First-principles data

ordered Mg0.25Zn0.75Se in P-43m, substitutional hafnium on the zinc site, an ordered alloy by r2SCAN with HSE06 band edges (remark: such peaks were too low in GaN) -> emission peak if radiative (hole capture at charge +1) 1.57 eV
the reaction SiH3N(CH3)2* → N(CH3)2* + SiH3* on Co/Si-terminated CoSi(100) precovered with 8.5 Cl per nm², 1.17 nm² cell by harmonic transition-state theory on RPBE//rev-vdW-DF2 (remark: the surface itself rearranges; the layer rearranges into a higher form than its reference, and a lower one may exist; a lower path, on which other bonds change too, may exist; only an estimate, as no saddle converged; may be too fast, as any rise to the separated fragments isn't counted; the reactant is unbound in this method, so this means little) -> log10 of the forward rate constant in s⁻¹ (200 °C) -49.1, log10 of the forward rate constant in s⁻¹ (300 °C) -39.0, log10 of the forward rate constant in s⁻¹ (400 °C) -31.8
WCl5 adsorbate on a bare β-Si3N4(0001) slab, coverage 0.67 per nm², intact by HSE06-D3//r2SCAN+rVV10 (remark: not checked against measurements; partly dissociated, with a bond stretched by over 18%; the surface is metastable, as it has a lower form) -> adsorption energy (negative if bound) -5.62 eV
a single Ta adatom on monolayer WS2 by DFT (PBEsol) (remark: the same calculation in r2SCAN+rVV10 missed its lab check on barriers; a closer site of lower spin may have been missed; the adatom is metastable, as it's lower once it enters or rearranges the surface) -> hopping diffusion barrier in the easiest direction 0.863 eV
the reaction N2H4* → 2 NH2* on Ru(0001) precovered with 1.3 chd per nm², 1.59 nm² cell, chd: 1,3-cyclohexadiene by r2SCAN+rVV10//rev-vdW-DF2 (remark: the same calculation in rev-vdW-DF2 missed its lab check on clean surfaces' barriers; the search may have missed a lower arrangement of the layer) -> activation barrier from the adsorbed reactant 0.53 eV, reverse activation barrier from the separately adsorbed products 2.41 eV
O3* → O2* + O* on Cp-precovered Rh(111) (1.3 Cp/nm²), 1.57 nm² cell by rev-vdW-DF2 (remark: this method missed its lab check on clean surfaces' barriers; no saddle, as the path falls straight to the products; a reactant or product has no intact minimum) -> energy of the proposed path's top above the separately adsorbed products 2.22 eV, energy of the proposed path's top relative to the gas-phase reactant -3.14 eV
F on O's site in amorphous InGaZnO4 (cooled at 270 K/ps), at an O site originally bonded to Ga at 1.80 Å, In at 2.16 Å, In at 2.17 Å, Fermi level at the conduction band minimum, against ½F2 and ½O2 by DD-PBE0 (remark: a learned potential made the glass; not checked against measurements; one site in one model; includes a lasting rearrangement of the glass) -> formation energy (charge +1) -0.35 eV
amorphous In-Zn mixed oxide with a molar In-to-Zn ratio of 2:1, O atom (neighbours Zn at 1.99 Å (which has 4 O), In at 2.03 Å (5 O), In at 2.09 Å (6 O), In at 2.23 Å (6 O)), defect-free, quenched sample 6, 1 eV broadening, energy scale calibrated to ZnO's measured peak by r2SCAN with half a core hole (remark: not checked against measurements; a learned potential made the glass) -> peak cross-section of the O K-edge absorption (1st of 3 peaks) 0.84 Mb, peak cross-section of the O K-edge absorption (2nd of 3 peaks) 1.05 Mb, peak cross-section of the O K-edge absorption (3rd of 3 peaks) 0.91 Mb
bare RuO2(110) surface, ordered monolayer of the amine C18H39N (R-NH2 → RNH2*, R = octadecyl), 5.1 molecules per nm², 2 per cell by rev-vdW-DF2 (remark: this kind of calculation missed its lab check; r2SCAN+rVV10's magnetism here may be an artefact; such changes were mostly too negative; without spin, though the layer may be magnetic) -> change in work function on coating -2.31 eV
beta-Ga2O3, substitutional carbon on the oxygen site, threefold (two tetrahedral Ga neighbors) O site, charge -1, 1 unpaired electron, no free-carrier scattering, averaged over directions by HSE06 (partly with r2SCAN force constants) + T-matrix and Boltzmann transport (remark: the same calculation in r2SCAN missed its lab check on dopants that give free carriers; the defect's scattering is probably a little low; leaves out scattering by the defect's spin or reorientation) -> threshold defect concentration (lowering the lattice thermal conductivity at 300 K by 10%) 2e+20 cm⁻³
polar orthorhombic Hf0.5Zr0.5O2(111) thin film (space group Pca2_1) with platinum (111) top and bottom electrodes shorted together, 6 cation planes thick, ordered alloy, fcc Pt strained to fit the film, abrupt single-domain model, polarization counted from cubic fluorite, with 1/2 O added and 1/2 H added for each outermost cation at its top interface by PBEsol with a finer k-mesh on r2SCAN+rVV10 geometries (remark: not checked against measurements; an electrode reconstructed) -> energy difference between the polarities (polarized up minus down) -0.14 J/m²
amorphous indium gallium zinc oxide with an atomic ratio of In:Ga:Zn = 1:2:1, 14 non-hydroxyl O atoms (those within 4 Å of the defect) at interstitial H (charge +1; as a hydroxyl; nearest metals Ga at 2.4 Å, Ga at 2.5 Å, In at 2.6 Å, Ga at 2.7 Å and In at 3.0 Å) by r2SCAN meta-GGA (remark: not checked against measurements; a learned potential made the glass; without the cell's charged background, about 0.2 eV higher per unit of positive charge) -> mean initial-state O 1s binding-energy shift (relative to the same atoms without the defect) 0.10 eV
amorphous SiO2 with a monoclinic HfO2(001) overlayer, O atom (bonded to 1 H at 0.96 Å and 2 Hf at 2.12 to 2.16 Å; bonded to the added H; 0.2 Å into the monoclinic HfO2 from the interface) at an O vacancy with added 2 H (charge +4; 0.1 Å into the amorphous SiO2 from the interface) in a stack by PBEsol ΔSCF on HSE06 geometries (remark: atoms' shifts narrowly missed their lab check; one small model of the interface; the passivant doesn't stay bonded at the defect) -> core-level O 1s binding-energy shift (relative to the same atom without the defect) 3.68 eV, initial-state part of the O 1s shift (relative to the same atom without the defect) 2.74 eV, final-state (screening) part of the O 1s shift (relative to the same atom without the defect) 0.94 eV
rutile TiO2 in P42/mnm, Ta on Ti's site, charge 0, spin 1/2, about C2v symmetry, nucleus: Ti with 6 O at 1.93 to 2.00 Å, 3.56 Å from the atom with the most spin, mean of 2 alike by PBEsol on HSE06 geometries (remark: the defect's images may have set the spin's place) -> net spin on the atom (in its Voronoi cell) 0.026 electrons
a single Ag adatom on bare InP(110) by rev-vdW-DF2 (remark: the same calculation in r2SCAN+rVV10 missed its lab check on barriers) -> hopping diffusion barrier in the easiest direction 0.184 eV, hopping diffusion barrier in the second easiest direction 0.799 eV
WC in P-6m2, WC-type structure, in biaxial tension in (10-10), equal strains in the plane, free along its normal by r2SCAN meta-GGA (remark: past the first instability in r2SCAN) -> stiffness of the softest long-wavelength acoustic wave (at 12% biaxial strain) -322.0 GPa, stiffness of the softest long-wavelength acoustic wave (at 14% biaxial strain) -225.3 GPa
(0001) face of bare titanium, ordered monolayer of the thiol C12H26S (R-SH → RS* + ½ H2, R = dodecyl), 4.49 molecules per nm², 1 per cell by rev-vdW-DF2 (remark: this kind of calculation missed its lab check; r2SCAN+rVV10's magnetism here may be an artefact; such changes were mostly too negative; without spin, though the layer may be magnetic) -> change in work function on coating -1.93 eV
amorphous indium gallium zinc oxide with an atomic ratio of In:Ga:Zn = 2:1:3, O atom (bonded to 1 In and 2 Ga; 3.04 Å from the defect) at interstitial H (charge -1; as a hydroxyl; nearest metals Zn at 2.3 Å, In at 2.5 Å, Zn at 2.6 Å, In at 2.8 Å and In at 2.8 Å) by r2SCAN meta-GGA (remark: such values missed their lab check; a learned potential made the glass; it may ionize in a larger cell; metals trap two of the electrons, and in HSE06 such forms are almost never as stable as charge +1) -> quadrupole coupling C_Q of ¹⁷O 4.91 MHz, field-gradient asymmetry η 0.07
conversion of the ring species cyclo[CH(O)CH2CH2CHCHCH2CH2CH]* to cyclo[CCH(O)CH2CH2CHCHCH2CH2]* with release of H* onto Ir(100) by harmonic transition-state theory on rev-vdW-DF2 (remark: this method missed its lab check on barriers; no saddle was found on the path) -> log10 of the forward rate constant in s⁻¹ (200 °C) 13.0, log10 of the forward rate constant in s⁻¹ (300 °C) 13.1, log10 of the forward rate constant in s⁻¹ (400 °C) 13.1, log10 of the backward rate constant in s⁻¹ (300 °C, per site at unit coverages) 3.7
gas-phase dissociative ionization e⁻ + ScH(tBu)2 → ScH(tBu)⁺ + tBu + 2 e⁻ by B2GP-PLYP-D3(BJ)//ωB97X-D3(BJ) (remark: not checked against measurements) -> thermochemical threshold energy at 0 K 8.23 eV
polar orthorhombic ZrO2 (space group 29) with cation-site In at 6.25% and compensating O vacancies on 1.56% of the O sublattice, clamped to the polar phase's (001) plane at +2% biaxial strain, in its own lowest orientation, one quasi-random Zr30In2O63 cell by HSE06 on r2SCAN+rVV10 geometries (remark: not checked against measurements) -> calculated band gap (counting any defect levels) 4.95 eV
substitutional Ag on the Ta site 0.6 Å below the N-terminated ε-TaN(10-11) surface, Ag relaxes off the site by BEEF-vdW on rescaled rev-vdW-DF2 geometries (remark: the same calculation in rev-vdW-DF2 missed its lab check on pure metals; metastable, as the impurity lies lower away from the site) -> substitution energy (Ag taken from solid Ag, Ta returned to solid Ta) 1.95 eV
ZnS in F-43m, S-site O at the 30° Zn-core Shockley partial, Burgers vector 1/6⟨112⟩, line along ⟨110⟩, glide plane (111), core structure: glide set, unreconstructed, one defect per 15.2 Å of line by r2SCAN meta-GGA (remark: this method missed its lab check in Si) -> binding energy to the dislocation (positive if they attract, Fermi level 0.99 eV above the valence band) 0.32 eV, binding energy to the dislocation (positive if they attract, Fermi level 1.88 eV above the valence band) 0.48 eV
AlH2(acac)(ads) → AlH2(ads) + acac(ads) on Co(0001), acac: acetylacetonate by r2SCAN+rVV10//rev-vdW-DF2 (remark: the same calculation in rev-vdW-DF2 missed its lab check; the path may rise further; only an estimate, as no saddle converged; a reactant or product has no intact minimum) -> activation barrier from the adsorbed reactant 0.75 eV, energy of the transition state relative to the gas-phase reactant -1.27 eV